DFT results

crystal & space group & theory & remark & result \\
\hline
Sr$_2$Rh$_3$Ga$_9$ & No. 15 & DFT (r2SCAN) & - & volume 18 A^3/atom \\
Cs$_3$AcF$_6$ (1 0 $\bar{1}$) & No. 14 & DFT (r2SCAN) & perhaps lowered by a distortion & E$_{surf}$ 0.2 J/m2 \\
Ce2Ni21B6 & Fm-3m & DFT (r2SCAN) & - & total magnetic moment per atom 0.0 μB/atom \\
AgMgGaSe$_3$ & No. 8 & DD-r²SCANH with spin-orbit coupling & - & DD-r2SCANH minimum direct gap minus fundamental gap 0.05 eV \\